DD-PBE0 on HSE06 geometries run on m-HfO2, Ca-Nb pair (Ca_{Hf}–Nb_{Hf}), charge -2, spin 1/2, about C1 symmetry, nucleus: O with 1 Nb at 2.03 Å and 2 Hf at 2.06 to 2.11 Å, 2.03 Å from the atom with the most spin (remark: the sign means little, as η is near 1) finished: ¹⁷O quadrupole coupling constant = 1.60 MHz
LAK on r2SCAN geometries run on amorphous ternary oxide containing gallium and zinc in a mole ratio of 1 to 2, Zn atom (bonded to 4 O; 2.46 Å from the defect) at interstitial H (charge -1; as a hydroxyl; nearest metals Zn at 2.2 Å, Zn at 2.4 Å, Zn at 2.5 Å, Zn at 2.6 Å and Zn at 2.7 Å) (remark: such values missed their lab check; a learned potential made the glass; metals trap two of the electrons, and in HSE06 such forms are almost never as stable as charge +1; includes a lasting rearrangement of the glass) finished: ⁶⁷Zn NQCC (C_Q) = 27.4 MHz
PBE0-D3(BJ) on r2SCAN+rVV10 geometries run on amorphous SiO2 of low density, reaction Si-O + HCl → Si-Cl + H-O of one molecule with one Si-O bond, mean over 3 typical bonds (remark: barely checked against measurements; the glass is a bond-switching model; probably about 0.2 eV too low, to judge by coupled cluster on molecules) finished: reaction barrier measured from the free molecule and the empty glass = 1.69 eV, activation energy Ea from the lowest-energy pre-reaction state at the bond = 2.04 eV
LAK on r2SCAN geometries run on a-InGaZnO (In:Ga:Zn = 1:2:1), In atom (bonded to 6 O; 3.84 Å from the defect) at an O vacancy with one H 3.9 Å away (charge -1; as H on metal; the missing O was bonded to 1 In, 2 Ga and 1 Zn; the metals nearest to the vacant site are Ga at 1.8 Å, In at 2.0 Å, In at 2.2 Å, Zn at 2.5 Å and In at 3.2 Å) (remark: such values missed their lab check, which had only other elements; a learned potential made the glass; the structure isn't a minimum in HSE06; metals trap two of the electrons, and in HSE06 such forms are almost never as stable as charge +1) finished: nuclear quadrupole interaction constant C_Q(¹¹⁵In) = 124 MHz
LDA on r2SCAN+rVV10 geometries run on short-circuited Pt(111)/wurtzite Al0.67Sc0.33N(0001)/Pt(111) capacitor, 8 cation planes thick, ordered alloy with zigzag chains of the rarer cation, fcc Pt strained to fit the film, abrupt single-domain model, with 1 N removed and 1 O added for each outermost cation at its top interface, polarized away from the top interface (remark: the same calculation in HSE06 missed its lab check) finished: Schottky barrier for electrons ΦBn (P away from the contact) = 1.47 eV, Schottky barrier for electrons ΦBn (P toward the contact) = 1.82 eV, hole SBH at the interface on the tail side of the polarization vector = 1.38 eV, p-type Schottky barrier with polarisation pointing towards the interface = 1.03 eV
binary-encounter-Bethe (BEB) theory on G0W0 levels//ωB97X-D3(BJ) run on gaseous SbH2, name: antimony dihydride (remark: this method missed its lab check) finished: maximum total electron-impact ionization cross section = 6.12 Å²
r2SCAN+rVV10 run on bare a-Al2O3, etch step Cl2(g) → Cl (on 1 Al) + Cl (on 1 O), with the surface's Al-O formed (Cl2 breaking its Cl-Cl bond), 1.11 nm² cell (remark: one patch of a glass that a learned potential made) finished: TS bond distance of the Cl–Cl bond cleaved in the reaction = 2.86 Å
ωB97X-D3(BJ) run on homogeneous gas-phase step Ir(Me-amd)(CO)2 + CH3 ⟶ Ir(CH3NC(CH3)NCH2)(CO)2 + CH4, with Me-amd = N,N'-dimethylacetamidinate, Me-amd: N,N'-dimethylacetamidinate finished: reaction entropy change ΔS at 298 K and a pressure of 1 bar = -23.4 J/(mol K), ZPE correction to ΔH_rxn = 7.9 kJ mol⁻¹